Simulation summary

| Formula | Space group | Case | Method | Result |
|---|---|---|---|---|
| Mg6FeO8 | Fm-3m | - | DFT-HSE06 | electronic permittivity 3.42; refractive index 1.85; birefringence 0.000; reflectance below the gap 0.089; electronic polarisability 15.5 Å³ per formula unit |
| Rb2PbThSe4 | P2/m | at 300 K | r2SCAN+rVV10 | lattice thermal conductivity within one 100 nm grain (a) 1.1 W/(m K); lattice thermal conductivity within one 100 nm grain (b) 1.3 W/(m K); lattice thermal conductivity within one 100 nm grain (c) 0.81 W/(m K) |